When interstitial molybdenum in Bi3SbTe6 (R-3m, no. 166) (alloy with ordered site occupancies) is calculated with r2SCAN+rVV10, the Bader charge of the Mo atom (defect charge +3) is 0.92 e.
We ran HSE06 on a vacant Al site close to the coherent, pseudomorphic Al0.5Ga0.5N/GaN(0001) interface (3.5 Å deep in Al0.5Ga0.5N, from interface 2 (N-polar (000-1) GaN against Al0.5Ga0.5N), 4-fold N coordinated) (remark: one site in one model; this method missed its lab check) and found that its transition level above valence band of GaN (0/-1) is 1.25 eV, its transition level below conduction band of GaN (0/-1) is 1.96 eV, its transition level above valence band of Al0.5Ga0.5N (0/-1) is 1.67 eV, its transition level below conduction band of Al0.5Ga0.5N (0/-1) is 2.48 eV, its transition level above valence band of GaN (-1/-2) is 1.70 eV and its transition level below conduction band of GaN (-1/-2) is 1.51 eV.
We ran LAK on r2SCAN geometries on an In atom (bonded to 5 O; to 6 O without the defect; 2.28 Å from the defect) at an O vacancy (charge 0; the missing O was bonded to 4 In; nearest metals In at 1.8 Å, In at 2.1 Å, In at 2.3 Å, In at 2.7 Å and Ga at 3.7 Å) in amorphous In-Ga-O with In:Ga = 2:1 (remark: such values missed their lab check, which had only other elements; a learned potential made the glass) and found that its quadrupole coupling C_Q of ¹¹⁵In is 181 MHz.
We ran LDA on polar orthorhombic (Pca21) Hf0.5Zr0.5O2 with La on 6.25% of the cation sites and Ta on 6.25% of the cation sites ((001) film at +2% biaxial strain, one quasi-random Hf14Zr14La2Ta2O64 cell, single domain, axis 1 the long one and 3 along the polarization as counted from fluorite) (remark: not checked against measurements) and found that its elastic constant C44 is 82 GPa, its elastic constant C55 is 72 GPa and its elastic constant C66 is 104 GPa.
When Bi adatom at a close-packed Nb(110) step is calculated with r2SCAN+rVV10 (remark: this method missed its lab check on barriers; the program warned about an electronic state; the slab's magnetism may be an artefact), the hopping barrier on the upper terrace is 0.254 eV, the barrier for descending the step by a hop, from its upper edge is 0.967 eV, the Ehrlich-Schwoebel barrier by a hop (descent saddle less terrace saddle) is 0.769 eV, the barrier for descending the step by exchange, from its upper edge is 0.691 eV and the Ehrlich-Schwoebel barrier by exchange (descent saddle less terrace saddle) is 0.492 eV.
We ran PBEsol on the band of the antisymmetric N-H stretch of weakly hydrogen-bonded NH2 bonded to Hf and Si (mixed with the N-H stretch of weakly hydrogen-bonded NH bonded to two Si; one mode per cell) at the reacting site after the step N-H* + Hf(NMe2)4 → N-Hf(NMe2)3* + HNMe2 on β-Si3N4(0001) with 6.0 NH2/nm² and 6.0 NH/nm² (slab model with a cell area of 1.5 nm²) (remark: not checked against measurements; the product may have lower forms; rough, from few k-points) and found that its infrared intensity (per cell, summed over both in-plane directions) is 59 km/mol.
When an ordered monolayer of the carboxylic acid C7H5F9O2 (R-COOH → RCOO* + ½ H2, R = 1H,1H,2H,2H-perfluorohexyl) on Ru(0001) (clean surface) (areal density 2.65 nm⁻², 1-molecule supercell) is calculated with rev-vdW-DF2 (remark: this kind of calculation missed its lab check), the monolayer thickness (from the uncoated surface's top atom to the molecules', not counting H) is 8.9 Å.
When an O atom (bonded to 2 In and 1 Ga; 2.08 Å from the defect) at an O vacancy with two H 3.5 and 4.1 Å away (charge 0; as two H on metals; the missing O was bonded to 1 In and 2 Ga; the metals nearest to the vacant site are Ga at 2.0 Å, In at 2.0 Å, Ga at 2.3 Å, In at 3.0 Å and In at 3.5 Å) in amorphous In-Ga-O with In:Ga = 1:2 is calculated with r2SCAN (remark: such values missed their lab check; a learned potential made the glass), the quadrupole coupling C_Q of ¹⁷O is 4.01 MHz and the field-gradient asymmetry η is 0.60.
We ran LAK on r2SCAN geometries on an O atom (bonded to 3 In; 1.64 Å from the defect) at interstitial H (charge -1; as a hydroxyl; nearest metals Zn at 2.4 Å, Zn at 2.5 Å, In at 2.7 Å, In at 2.9 Å and In at 3.0 Å) in amorphous In-Ga-Zn oxide (In:Ga:Zn = 2:1:2) (remark: such values missed their lab check; a learned potential made the glass; it may ionize in a larger cell; metals trap two of the electrons, and in HSE06 such forms are almost never as stable as charge +1; includes a lasting rearrangement of the glass) and found that its quadrupole coupling C_Q of ¹⁷O is 3.43 MHz.
We ran r2SCAN on an O atom (neighbours In at 2.05 Å (which has 5 O), In at 2.07 Å (6 O), In at 2.13 Å (6 O); 3.35 Å from the defect) at an O vacancy holding one H (charge +1; as H on metal; the missing O was bonded to 2 In and 1 Ga; nearest metals Ga at 2.0 Å, In at 2.3 Å, In at 2.7 Å, Zn at 3.7 Å and Ga at 3.8 Å) in a-InGaZnO (In:Ga:Zn = 10:1:1) (remark: not checked against measurements; a learned potential made the glass; without the cell's charged background, about 0.2 eV higher per unit of positive charge; with the core hole its sign may differ) and found that its initial-state O 1s binding-energy shift (relative to its element's mean in the defect-free film) is -0.10 eV and its initial-state O 1s binding-energy shift (relative to the same atom without the defect) is 0.51 eV.
When a Pca2_1 ZrO2 (011) slab in vacuum (8 cation layers) (biaxially strained by -1.5%, bare surfaces, polar axis [001]) is calculated with one-shot HSE06 on r2SCAN+rVV10 orbitals and geometries (remark: not checked against measurements; it may have no barrier to the lower form; only metastable; the k-mesh can miss a band edge), the electron affinity (from the bulk band edge, polarization's positive face) is 0.74 eV and the electron affinity (from the bulk band edge, polarization's negative face) is 2.52 eV.
When a Ga atom (bonded to 5 O; 3.39 Å from the defect) at an O vacancy holding one H (charge -1; as H on metal; the missing O was bonded to 3 Ga; nearest metals Ga at 1.8 Å, Ga at 1.8 Å, Ga at 2.6 Å, Ga at 3.4 Å and Ga at 3.5 Å) in amorphous In-Ga oxide (In:Ga = 1:5) is calculated with r2SCAN (remark: not checked against measurements; a learned potential made the glass; metals trap two of the electrons, and in HSE06 such forms are almost never as stable as charge +1; includes a lasting rearrangement of the glass; without the cell's charged background, about 0.2 eV higher per unit of positive charge; with the core hole its sign may differ), the initial-state Ga 1s binding-energy shift (relative to its element's mean in the defect-free film) is -0.36 eV and the initial-state Ga 1s binding-energy shift (relative to the same atom without the defect) is -0.07 eV.
When tetragonal (P42/nmc) HfO2 with N on 3.12% of the anion sites and compensating vacancies on 1.56% of the O sites (clamped to the polar phase's (001) plane at -2% biaxial strain, in its own lowest orientation, Hf32O61N2 cell) is calculated with r2SCAN (remark: not checked against measurements; the tetragonal cell is distorted, and is tetragonal only on average), the mean optical permittivity is 4.80.
We ran HSE06 on Ni on Mg's site in MgO (Fm-3m) (charge -1, spin 1/2, about D2h symmetry) and found that its net spin on all the Mg atoms is -0.01 electrons, its net spin on all the Ni atoms is 0.95 electrons and its net spin on all the O atoms is 0.06 electrons.
We ran ωB97X-D3(BJ) on the homogeneous gas reaction WBr5 + SiF2 → W(SiBrF2)Br4 (bond insertion) (remark: an atom bridges the metal and another atom in the product) and found that its Hirshfeld charge on the W in the product is 0.26 e and its Hirshfeld charge on the Si in the product is 0.37 e.
We ran r2SCAN on PBEsol geometries on randomly placed interstitial F atoms in CuAl2 (I4/mcm) (11.9 per 100 lattice sites) (remark: a cell changed shape, which a film might not allow) and found that its density of states at the Fermi level is 0.24 states/(eV atom).
We ran optB86b-vdW on r2SCAN geometries on gallium at the boron position in zirconium boride (P6/mmm, no. 191) (rich limits from the elemental reference phases or the onset of spontaneous vacancy formation, neglecting secondary compound phases) (remark: not checked against measurements; may not be converged with the cell's size) and found that its solution energy (Zr-rich, Ga from bulk Ga) is 1.32 eV and its solution energy (B-rich, Ga from bulk Ga) is 2.90 eV.
We ran r2SCAN on interstitial palladium in α-gallium sesquioxide and found that its distance from the Pd atom to its nearest neighbour, O (charge +4) is 1.94 Å, its distance from the Pd atom to its nearest neighbour, O (charge +3) is 2.01 Å, its distance from the Pd atom to its nearest neighbour, O (charge +2) is 2.15 Å, its distance from the Pd atom to its nearest neighbour, O (charge +1) is 2.17 Å and its distance from the Pd atom to its nearest neighbour, O (charge 0) is 2.07 Å.
When the nearest metal to an H on metal at an O vacancy holding one H (charge +1) in a-InGaZnO (In:Ga:Zn = 5:1:3) is calculated with r2SCAN ΔSCF (remark: not checked against measurements; a learned potential made the glass), the scatter (1σ) of the core-level Ga 2p binding-energy shift (over 5 sites where that is Ga) is 0.23 eV.
When an isolated In adatom on the bare GaAs(110) surface (no chemical reaction with the support) is calculated with PBEsol (remark: the same calculation in r2SCAN+rVV10 missed its lab check), the binding energy against the free atom (positive if bound) is 2.08 eV.
We ran r2SCAN on an O atom (neighbours Ga at 1.91 Å (which has 3 O), Zn at 1.97 Å (4 O), In at 2.20 Å (6 O), Zn at 2.24 Å (5 O); 2.88 Å from the defect) at an O vacancy holding one H (charge -1; as H on metal; the missing O was bonded to 1 In, 1 Ga and 1 Zn; nearest metals Zn at 1.7 Å, In at 1.9 Å, Ga at 2.3 Å, Ga at 2.6 Å and Ga at 3.1 Å) in amorphous form of InGaZnO4 (remark: not checked against measurements; a learned potential made the glass; it may ionize in a larger cell; metals trap two of the electrons, and in HSE06 such forms are almost never as stable as charge +1; without the cell's charged background, about 0.2 eV higher per unit of positive charge; with the core hole its sign may differ) and found that its initial-state O 1s binding-energy shift (relative to its element's mean in the defect-free film) is 0.01 eV and its initial-state O 1s binding-energy shift (relative to the same atom without the defect) is 0.52 eV.
We ran HSE06 on r2SCAN geometries on a Zn atom (bonded to 4 O at 1.87 to 2.06 Å) in amorphous Ga-Zn-O with Ga:Zn = 1:2 (defect-free quenched configuration #4) (remark: such values missed their lab check; a learned potential made the glass) and found that its quadrupole coupling C_Q of ⁶⁷Zn is -24.5 MHz.
When N migration by the interstitial mechanism in TiSi2 (Cmcm) is calculated with r2SCAN+rVV10 on rescaled r2SCAN geometries (remark: not checked against measurements; an unconverged hop may be higher), the migration barrier for diffusion within the (010) plane (without zero-point energy) is 1.12 eV and the migration barrier for diffusion within the (010) plane (with zero-point energy from r2SCAN) is 1.09 eV.
When an O vacancy complexed with NH near the a-Al2O3/β-Ga2O3(-201) heterointerface (1.1 Å into β-Ga2O3 from interface 1) is calculated with HSE06 (remark: one site in one model; not checked against measurements), the binding energy (positive if bound) relative to a free NH radical (charge 0 before and after) is 5.12 eV, the binding energy (positive if bound) relative to a free NH radical (Fermi level at mid-gap of β-Ga2O3) is 4.55 eV and the binding energy (positive if bound) relative to a free NH radical (Fermi level at the CBM of β-Ga2O3) is 5.12 eV.